First-principles data

Crystal	System	Method	Remark	Result
bare TiN(100) slab	RuO4 adsorbed on a full inhibitor layer of octylphosphonic acid (bound by OctPO3H2 → PC8H18O3* + ½ H2; 5.0 per nm²), lateral cell area: 1.78 nm²	transition-state theory on r2SCAN+rVV10	not checked against measurements; its electronic state is in doubt; with estimated vibrations	Arrhenius activation energy of molecular desorption (250 °C) 5.16 eV; log10 of the prefactor of molecular desorption in s⁻¹ (250 °C) 17.8; log10 of the rate constant of molecular desorption in s⁻¹ (150 °C) -43.7; log10 of the rate constant of molecular desorption in s⁻¹ (250 °C) -32.0; log10 of the rate constant of molecular desorption in s⁻¹ (350 °C) -24.0
bare Ru(0001)	TiI4 adsorbed on a full inhibitor layer of butanethiol (bound by BuSH → C4H9S* + ½ H2; 5.7 per nm²), less one molecule per cell,, 1.57 nm² cell	optB88-vdW//r2SCAN+rVV10	not checked against measurements; the adsorbed precursor is ionized, so this holds only at about one per cell	molecular adsorption energy (negative if bound) -1.15 eV